DFT results

Compound  Case  Method  Remark  Ionization potential (IP) [eV]
Pt₃SSe₅  2D form  DFT (PBE)  doubtful  5.92